First-principles data

- Mg₇In₂Ga (P3m1, trigonal): r²SCAN atomic volume 23.3 Å3/atom